Calculated properties

| formula | symmetry | theory | result |
|---|---|---|---|
| TlCdPuCl₆ | P3̄1c | HSE06 | theoretical least direct gap 3.63 eV |
| AgIn5 | P4/mmm | r²SCAN | colour CIELAB (L*) 96; colour CIELAB (a*) 0.00; colour CIELAB (b*) 0.00; colour CIELAB (C*) 0.00 |
| BaCu2(PO4)2 | P-1 | r²SCAN | electron mass (at 10° from [110]) 8.3 m_e; electron mass (at 11° from [1−10]) 39 m_e |
| Hf3TiRh2 | P4/mmm | r²SCAN | electrons per atom (filled shells, Hf 5d) 2.9; band centre from the Fermi level (filled shells, Hf 5d) -2.52 eV; electrons per atom (filled shells, Ti 3d) 2.9; band centre from the Fermi level (filled shells, Ti 3d) -1.20 eV; electrons per atom (filled shells, Rh 4d) 8.3; band centre from the Fermi level (filled shells, Rh 4d) -3.34 eV |
| CaCu₂Ga₂ | P4/nmm | r²SCAN | mean Bader charge (Ca) 1.41 e; mean Bader charge (Cu) -0.52 e; mean Bader charge (Ga) -0.18 e |
| BaCuTaS4 | P21/m | r²SCAN with spin–orbit coupling | r2SCAN gap with the coupling 1.50 eV |
| Rh2CrSn | I4/mmm | r²SCAN | magnetic moment 0.0 μB/atom |
| La₈Al₂Si | C2/m | r²SCAN | field gradient Vzz (Al) -1.29 ×10²¹ V/m²; field gradient's asymmetry (Al) 0.28; quadrupole coupling size (Al) 4.57 MHz; highest NQR line (Al) 1.35 MHz; field gradient Vzz (Si) 1.26 ×10²¹ V/m²; field gradient's asymmetry (Si) 0.20 |
| RbPa2SbS8 | Cm | r²SCAN+rVV10 shifted to the HSE06 gap | theoretical onset above band gap 0.03 eV; onset of direct absorption at 10 per μm 1.97 eV; efficiency of an ideal solar cell 0.5 μm thick by direct absorption 26.3 % |
| RaSr2In6O12 | P-6 | r²SCAN | mean Bader basin volume (Ra) 24.8 Å³; mean Bader basin volume (Sr) 15.2 Å³; mean Bader basin volume (In) 12.0 Å³; mean Bader basin volume (O) 13.5 Å³ |
| CrTiVO₆ | P4₂nm | r²SCAN+U shifted to the HSE06 gap | refractive index at 589 nm (across c) 3.49; refractive index at 589 nm (along c) 3.45 |
| Zr₂Ni₃Pt₃ | Pmmm | r²SCAN | theoretical band gap 0.0 eV |
| yttrium diselenide | Immm | r²SCAN+rVV10 | electron effective mass 0.38 m_e |
| FeAu₂F₈ | P2₁/c | r²SCAN+U | log moment slope with log volume -0.02; hydrostatic bulk modulus 20.1 GPa |
| YV₂Fe₅Co₅ | Imm2 | r²SCAN | resistivity times mean free path along worst axis 21.6 ×10⁻¹⁶ Ω m²; spin polarisation of current 60 % |
| C₁₅H₁₆INORu | P1̄ | r²SCAN+rVV10 | volume 10 Å³/atom |